Computed values

PBEsol gives Cd_In in InBr (No. 63) (1 out of 12) (remark: doubtful) a net spin magnetisation per cell of 0.420 μB and a highest spin moment of any atom of 0.088 μB.
HSE06 predicts that the TaMg₂N₃(110) surface (No. 15) (5.0 Å thick film) has a calculated lowest direct band-gap energy E_dir of 2.867 eV.